Computed values

formula  case  theory  remark  result
the gas-phase reaction SnF4(AsH3) → SnF4 + AsH3  -  a collision-limit estimate on CCSD(T)//PBE0-D3(BJ)  not checked against measurements  upper-limit estimate of log10(k_∞ / s⁻¹) at T = 200 °C 12.7
amorphous Al2O3 with 7.2×10¹⁴ OH/cm²  reaction C3H7Cl2Si* + H* → C3H8 + Cl2Si* at a full inhibitor layer of trichloro(propyl)silane (bound by Si(nPr)Cl3 + H* → SiC3H7Cl2* + HCl; 2.7 per nm²), 1.11 nm² supercell  transition-state theory on rev-vdW-DF2//r2SCAN+rVV10  r2SCAN+rVV10 missed its lab check on layers' densities and losses; a lower path may exist; one patch of a glass that a learned potential made; the saddle may be that of another motion; the slab has a lower form; with estimated vibrations  lg(k_forward/s⁻¹) at 250 °C -8.8
gaseous CrOCl2⁺  cation of: dichlorooxochromium  ωB97M-V//ωB97X-D3(BJ)  -  ground state multiplicity M 2
methyl-terminated OSG (SiCOH) with Me/Si ≈ 0.33 (Si30C10O55H30 cell)  reaction Si-O + H2 → Si-H + H-O of one molecule with one Si-O bond, single reaction site picked for a low TS: breaking bond 1.63 Å, first shell of attacked Si 4 O, first shell of leaving O 2 Si, angle at leaving atom 126°  r2SCAN+rVV10  this method missed its lab check on reaction energies; the glass is a bond-switching model  ΔG of reaction at 25 °C, 1 bar per gas 1.52 eV; ΔG of reaction at 400 °C, 1 bar per gas 1.99 eV; ΔG of reaction at 900 °C, 1 bar per gas 2.61 eV